Computed values

r²SCAN predicts that PtZn4 [I4/m] has a mass per unit volume of 10.86 g/cm^3, an energy relative to the most stable decomposition products of 24 meV/atom, an E$_{coh}$ of 2.66 eV atom⁻¹ and a DOS at E$_{F}$ of 0.21 per eV per atom.